Simulation summary

a collision-limit estimate on ωB97M(2)//PBE0-D3(BJ) predicts that the gas-phase reaction LaCp2Ph → LaCp2 + Ph (remark: not checked against measurements) has a log10(k∞,max/s⁻¹) at 200 °C of -17.1, a log10(k∞,max/s⁻¹) at 300 °C of -10.7 and a log10(k∞,max/s⁻¹) at 400 °C of -6.1. r²SCAN+rVV10 predicts that the reaction Y* + 3 F* + 2 HBr(g) → Y vacancy + YFBr2(g) + 2 HF(g) at a top Y atom (originally bonded to 8 F) on YF3 (010) surface (1.66 nm² slab cell) (remark: this method missed its lab check on which materials etch) has an overall reaction energy per atom removed of 6.50 eV. rev-vdW-DF2 gives adsorbed CH2CCHC → adsorbed CHCCHC + adsorbed H on θ-CuAl2(101) with Al/Cu termination (remark: this method missed its lab check; the surface itself rearranges) an intrinsic activation energy of the surface step, from the adsorbed reactant of 1.52 eV. optB88-vdW//rev-vdW-DF2 gives the elementary step AlI* → Al* + I* on the mixed Al/Co-terminated CoAl(110) surface bearing 6.6 pre-adsorbed O per nm² (slab cell with a surface area of 0.91 nm²) (remark: this method puts whole depositions too far uphill) an energy of reaction with all species adsorbed separately of 0.40 eV. one-shot HSE06 on r²SCAN+rVV10 orbitals and geometries gives a Pca2_1 HfO2 (011) slab in vacuum (8 cation layers) (polar c axis, 3 NH substituting for O per face in a 37 Å² surface cell) (remark: not checked against measurements; the bare film is only metastable; it may have no barrier to the lower form; sensitive to the arrangement of H; only metastable) an ionisation energy change ΔIE from the bare film (bulk band-edge reference, two-face average) of -1.00 eV. HSE06 gives Ru on Si's site in 4H-SiC (space group P63mc) (4H polytype, charge -1, spin 1/2, on the hexagonal site of Si, about Cs symmetry, nucleus: C with 4 Si at 1.88 to 1.90 Å, 4.77 Å from the atom with the most spin) a ¹³C hyperfine A-tensor eigenvalue closest to zero of 12.9 MHz, a principal ¹³C hyperfine coupling constant of intermediate magnitude of 12.9 MHz, a largest-magnitude principal value of the ¹³C hyperfine tensor of 16.3 MHz and a core-polarization contribution to the ¹³C isotropic hyperfine coupling constant of -0.88 MHz. r2SCAN predicts that a freestanding 3.02 nm (0001) film of molybdenum phosphide MoP (space group P-6m2) (19 atomic layers, Mo-terminated on both sides, ordered H adlayer of 5.5 atoms/nm² on the top surface, T = 300 K, transport along [11-20], projected onto atomic spheres) has a layer-resolved ballistic conductance fraction (layer 18 from the top, P plane) of 0.4 % and a layer-resolved ballistic conductance fraction (layer 19 from the top, Mo plane) of 11.0 %. HSE06 predicts that a defect pair of an interstitial H atom and an Y atom occupying a Ge lattice site in quartz-type GeO2 (ground-state configuration in each charge state) (remark: not checked against measurements) has a P_min (q = 0), lowest principal value of the elastic dipole tensor P_ij (P > 0 for expansion) of 0.7 eV, an intermediate eigenvalue of the elastic dipole tensor in charge state 0 (positive for lattice expansion) of 5.0 eV and a highest principal component of the elastic dipole tensor, P_max (charge state 0, positive for expansion of the host) of 11.5 eV. r²SCAN ΔSCF on r²SCAN+rVV10 geometries gives an F atom (in F4S, which has no bond to the surface; bonded to S; F-S 1.75 Å; one of 2 alike) of reacted SF6 (split into F4S (with no bond to the surface) and 2 × F (on Si)) on Si(100)-(2×1) with two F atoms per dimer, one at each end (coverage = 0.85/nm2) (remark: its lab check passed, but had no case like this; other products may be lower) a F 1s binding energy (referenced to the vacuum level of the adsorbate-free surface, calibrated to one measured line) of 691.11 eV. HSE06 predicts that interstitial P in wurtzite GaN (space group P63mc) (neutral, 1 unpaired electron) (remark: from a small supercell, whose images affect the defect strongly) has a smallest eigenvalue of the on-site force-constant matrix of P of 3.5 eV/Å², a P self-force constant in the principal direction of intermediate stiffness of 30.5 eV/Å² and an on-site IFC of P (stiffest axis) of 46.4 eV/Å². HSE06 on r²SCAN+rVV10 geometries predicts that Y:HfO2 in the antipolar Pbca phase, 6.25 cation% Y, with compensating V_O on 1.56% of O sites (on a (001) polar-phase template at -1% epitaxial strain, in its own energetically favored orientation, one Hf30Y2O63 quasirandom configuration) (remark: not checked against measurements) has an energy difference from the polar Pca2_1 film, E − E_film(Pca2_1) of -14.3 meV per formula unit. r²SCAN+rVV10 gives Sc:Hf0.75Zr0.25O2 in the antipolar Pbca phase, 6.25 cation% Sc, with compensating V_O on 1.56% of O sites (cell and ions relaxed to zero stress, single Hf23Zr7Sc2O63 SQS cell) an effective coordination number around O of 3.4 and an average first-shell bond length of O of 2.132 Å. r²SCAN+rVV10 gives ZnO with 8.33% cation-site Al doping compensated by 4.17% cation-site vacancies in the layered-hexagonal (h-BN-type) phase, layers held planar (cell and ions relaxed to zero stress, single Zn42Al4O48 SQS cell) a mean net Bader charge of Zn of 1.31 e, a mean net Bader charge of Al of 2.58 e and a mean net Bader charge of O of -1.36 e. HSE06-D3(BJ) on r²SCAN+rVV10 geometries predicts that one Ar atom on free-standing monolayer 1H-WS2 with a vacancy of one W and three of its S neighbours (cut from the upper face) (in its well within the opening) (remark: the defect has reconstructed, with an atom moved to another site) has a computed Γ-point band gap (77-atom sheet supercell) of 1.38 eV. HSE06 on r²SCAN geometries gives a Ga atom (bonded to 4 O; 3.23 Å from the defect) at interstitial H (charge +1; as a hydroxyl; nearest metals Zn at 2.5 Å, In at 2.5 Å, Ga at 2.7 Å, In at 2.7 Å and In at 2.9 Å) in In-Ga-Zn oxide (amorphous, 2:1:1 metal atomic ratio) (remark: such values missed their lab check; a learned potential made the glass; includes a lasting rearrangement of the glass) a ⁷¹Ga QCC (C_Q) of 19.5 MHz. B3LYP-D4/C-PCM with no outer waters gives the aqueous [Zn(C3H4N2)2(OH)(H2O)]⁺ ion (distorted tetrahedral, singlet, ligand bound by 2 ring N, protonated at ring N ×2; ligand, in any protonation state: imidazole) a bond distance between the zinc centre and the N donor in the ligand ring of 2.012 Å, a length of the Zn–O(H) bond of 1.908 Å and a length of the Zn–O(aqua) bond of 2.134 Å. r2SCAN gives Bi diffusion along the Cu(111)/Ru(0001) coincidence interface (13:12 coincidence cell, rotation angle 16.1°, Ru strained by -2.7% and -2.7%) (remark: this method missed its lab check; an idealized interface) a Q along [-101] (formation + migration) of 1.39 eV, a Q along [1-21] (formation + migration) of 1.39 eV, a minimum activation energy over directions, referenced to bulk diffusion of -0.08 eV and an activation enthalpy of s·δ·D_gb relative to volume diffusion, lowest-energy direction of -0.57 eV. r2SCAN predicts that Mg at a substitutional site in Os (space group P6_3/mmc) has a net Bader charge of magnesium of 1.62 e, a local magnetic moment on Mg of 0 μB, a trace of the relaxation volume tensor of 1.7 Å^3 and a shortest magnesium-osmium distance of 2.72 Å. rev-vdW-DF2//r²SCAN+rVV10 gives the etch step *AsH2 + *AsH → *As + AsH3(g) (AsH3 forming from AsH2 and a neighbouring AsH; once the site has reacted with 3 HBr) on clean (110) surface of InAs (1.57 nm² slab cell) (remark: not checked against measurements; the initial surface may have a lower form) an energy change of reaction through to fully separated products of 0.44 eV and a ΔE_rxn before desorption of the products of 0.67 eV. PBEsol ΔSCF on r²SCAN+rVV10 geometries gives a Co atom (in C12H10Co2O6; bonded to 6 C and Co) of reacted dicobalt hexacarbonyl tert-butylacetylene (rearranged) on hydroxylated (-111) surface of monoclinic ZrO2 with 4.5 bridging OH groups per nm² (coverage = 0.75/nm2) (remark: its lab check passed, but had no case like this; its calibration, in a metal, may not carry over; other products may be lower; less sure for a transition metal in a compound) a Co 2p3/2 binding energy (referenced to the vacuum level of the adsorbate-free surface, calibrated to one measured line) of 785.96 eV. r2SCAN predicts that a defect pair of a P atom occupying a Si lattice site and a La atom occupying a Zr lattice site in zircon-type ZrSiO4 (charge state -2) has a QTAIM charge of a single Zr atom 4.3 Å away from the defect centre of 2.69 e, an average Bader charge of 2 O atoms 4.6 Å from the defect center (lower-valued of 2 types at that distance) of -1.50 e and a Bader charge on a single O atom at 4.6 Å from the defect centre, the higher of 2 distinct values there of -1.45 e. HSE06 predicts that an interstitial Cr atom in B-Nb2O5 (each chemical potential set to the energy per atom of the pure element) (remark: a lower state may be missing; an unsure finite-size correction; a hybrid suits this metal reservoir poorly; not checked against measurements) has a formation energy (charge +6, Fermi level at VBM) of -13.86 eV. rev-vdW-DF2 gives the reaction SiHCl3* → SiCl3* + H* on Si-terminated tetragonal WSi2(112) precovered with 4.8 CH3 per nm² (1.24 nm² cell) (remark: the layer rearranges into a higher form than its reference, and a lower one may exist) a transition-state Si–H bond length for the bond being broken of 1.62 Å, an imaginary frequency of the transition state (magnitude, rigid slab) of 189 1/cm, a net adsorbate charge at the transition state from Bader analysis of -0.31 e and a zero-point energy contribution to the forward activation barrier of -0.09 eV. r²SCAN + T-matrix and Boltzmann transport predicts that an interstitial F atom in alpha-Al2O3 (N_defect = 1e20 cm^-3, charge state +1, free-carrier scattering omitted) (remark: this method missed its lab check on dopants that give free carriers; the defect's scattering is probably a little low) has an average phonon-defect relaxation rate 1/τ at 2 THz, force-constant change only of 2.3 ns⁻¹, an average phonon-defect relaxation rate 1/τ at 3 THz, force-constant change only of 18 ns⁻¹, an average phonon-defect relaxation rate 1/τ at 4 THz, force-constant change only of 150 ns⁻¹, an average phonon-defect relaxation rate 1/τ at 6 THz, force-constant change only of 130 ns⁻¹, an average phonon-defect relaxation rate 1/τ at 8 THz, force-constant change only of 120 ns⁻¹ and an average phonon-defect relaxation rate 1/τ at 12 THz, force-constant change only of 140 ns⁻¹.